Calculated properties

## La5RhGe2 in Pbam
DFT-r2SCAN results
La 5d contribution to N(EF) in states per eV per La atom: 0.79
La 4f contribution to N(EF) in states per eV per La atom: 0.072
Rh 4d contribution to N(EF) in states per eV per Rh atom: 0.15
Ge 4s contribution to N(EF) in states per eV per Ge atom: 0.006
Ge 4p contribution to N(EF) in states per eV per Ge atom: 0.17

## orthorhombic zinc sulphate in #63
DFT-r2SCAN results
electric field gradient Vzz at Zn: -4.77 ×10²¹ V/m²
EFG asymmetry (Zn): 0.17
magnitude of the Zn quadrupole coupling constant: 14.1 MHz
maximum zinc nuclear quadrupole resonance (NQR) frequency: 4.20 MHz
electric field gradient Vzz at S: 0.74 ×10²¹ V/m²
EFG asymmetry (S): 0.56